Calculated properties

Within DFT-r2SCAN, NbNi₄As₂ [#136] is found to have a formation energy of -0.3 eV per atom.